Computed values

[r2SCAN] amorphous indium gallium oxide with an atomic In:Ga ratio of 1:2, Ga atom (bonded to 4 O; 3.84 Å from the defect) at an O vacancy holding one H (charge -1; as H on metal; the missing O was bonded to 1 In and 2 Ga; nearest metals Ga at 1.8 Å, In at 2.1 Å, Ga at 2.4 Å, In at 3.0 Å and Ga at 3.6 Å) (remark: such values missed their lab check; a learned potential made the glass; it may ionize in a larger cell; metals trap two of the electrons, and in HSE06 such forms are almost never as stable as charge +1): ⁷¹Ga quadrupolar coupling constant C_Q = -16.4 MHz, EFG asymmetry parameter η = 0.87
[LAK on r2SCAN geometries] amorphous Ga2O3, Ga atom (bonded to 4 O at 1.80 to 1.86 Å), defect-free, quenched sample 7 (remark: such values missed their lab check; a learned potential made the glass): ⁷¹Ga quadrupolar coupling constant C_Q = -17.6 MHz
[HSE06 on r2SCAN geometries] amorphous In-Ga oxide (In:Ga = 1:5), Ga atom (with a share of the trapped electrons; neighbours O at 1.89, 1.95 and 1.97 Å; nearest metal Ga at 2.52 Å; 1.97 Å from the defect) at an O vacancy holding one H (charge -1; as H on metal; the missing O was bonded to 1 In and 2 Ga; nearest metals Ga at 1.3 Å, Ga at 2.0 Å, In at 2.2 Å, Ga at 3.5 Å and Ga at 3.6 Å) (remark: such values missed their lab check; a learned potential made the glass; metals trap two of the electrons, and in HSE06 such forms are almost never as stable as charge +1; the sign means little, as η is near 1): ⁷¹Ga quadrupolar coupling constant C_Q = -30.7 MHz, EFG asymmetry parameter η = 0.91
[LAK on r2SCAN geometries] amorphous gallium zinc oxide with an atomic Ga:Zn ratio of 1:1, Ga atom (bonded to 4 O; 2.41 Å from the defect) at interstitial H (charge +1; as a hydroxyl; nearest metals Ga at 2.4 Å, Zn at 2.4 Å, Ga at 3.0 Å, Zn at 3.1 Å and Zn at 3.5 Å) (remark: such values missed their lab check; a learned potential made the glass; the sign means little, as η is near 1): ⁷¹Ga quadrupolar coupling constant C_Q = 16.4 MHz
[r2SCAN] non-crystalline InGaZnO₄ formed by cooling at 3 kelvin per picosecond, Ga atom (bonded to 4 O; 3.40 Å from the defect) at an O vacancy holding one H (charge -1; as H on metal; the missing O was bonded to 1 In, 1 Ga and 2 Zn; nearest metals Zn at 1.3 Å, Ga at 1.9 Å, Zn at 1.9 Å, In at 2.6 Å and Ga at 3.2 Å) (remark: such values missed their lab check; a learned potential made the glass; it may ionize in a larger cell; metals trap two of the electrons, and in HSE06 such forms are almost never as stable as charge +1): ⁷¹Ga quadrupolar coupling constant C_Q = 10.8 MHz, EFG asymmetry parameter η = 0.68
[HSE06 on r2SCAN geometries] amorphous gallium zinc oxide with an atomic Ga:Zn ratio of 2:1, Ga atom (bonded to 4 O; 3.96 Å from the defect) at interstitial H (charge -1; as H on metal; nearest metals Ga at 1.6 Å, Zn at 1.8 Å, Ga at 3.0 Å, Ga at 3.1 Å and Ga at 3.2 Å) (remark: such values missed their lab check; a learned potential made the glass; usually not the lowest form at this charge; includes a lasting rearrangement of the glass): ⁷¹Ga quadrupolar coupling constant C_Q = 18.3 MHz
[r2SCAN] amorphous indium gallium zinc oxide with an atomic ratio of In:Ga:Zn = 1:1:2, Ga atom (neighbours O at 1.83, 1.84 and 1.85 Å; H at 1.63 Å; nearest metal Ga at 3.07 Å; 1.63 Å from the defect) at an O vacancy holding one H (charge +1; as H on metal; the missing O was bonded to 1 In, 1 Ga and 2 Zn; nearest metals Ga at 1.8 Å, Zn at 2.2 Å, In at 2.5 Å, Zn at 2.9 Å and Ga at 3.2 Å) (remark: such values missed their lab check; a learned potential made the glass): ⁷¹Ga quadrupolar coupling constant C_Q = 10.9 MHz, EFG asymmetry parameter η = 0.79
[HSE06 on r2SCAN geometries] amorphous gallium zinc oxide with an atomic Ga:Zn ratio of 5:1, Ga atom (with a share of the trapped electrons; neighbours O at 1.84, 1.84 and 1.87 Å; nearest metal Ga at 2.40 Å; 1.68 Å from the defect) at an O vacancy (charge 0; the missing O was bonded to 2 Ga and 1 Zn; nearest metals Ga at 1.6 Å, Ga at 1.7 Å, Zn at 2.6 Å, Ga at 3.0 Å and Ga at 3.3 Å) (remark: such values missed their lab check; a learned potential made the glass): ⁷¹Ga quadrupolar coupling constant C_Q = -13.1 MHz, EFG asymmetry parameter η = 0.40